[r2SCAN meta-GGA] orthorhombic Zn8Au3Pt [Fmmm]: DOS at E_F = 0.32 per eV per atom